Simulation summary

With r²SCAN, we obtain for SrRh2P2 (I4/mmm) a highest vibration at Γ, without the longitudinal shift of 376 cm⁻¹, a lowest optical vibration of 93 cm⁻¹ and a frequency of Sr in step with its own copies of 94 cm⁻¹.
With r²SCAN, we obtain for In5Te6Cl3 (Pm) an electronic permittivity by r2SCAN of 5.76.